Calculated properties

compound, space group, theory, result
monoclinic PuCa2NaBr8, No. 10, r2SCAN+rVV10, calculated least direct gap 1.11 eV; calculated band gap with spin-orbit coupling 0.89 eV
La3Cu2Al2, Immm, r²SCAN, quadrupole coupling size (Al) 9.24 MHz; highest NQR line (Al) 2.76 MHz
monoclinic K3Po2, No. 15, r2SCAN+rVV10, states at the Fermi level per eV per atom of its element (Po 6p) 0.22
La3Ni3Ga2, Cmcm, r²SCAN, states at the Fermi level per eV per atom of its element (La 5d) 0.84; states at the Fermi level per eV per atom of its element (La 4f) 0.11; states at the Fermi level per eV per atom of its element (Ni 3d) 0.44; states at the Fermi level per eV per atom of its element (Ga 4s) 0.046; states at the Fermi level per eV per atom of its element (Ga 4p) 0.51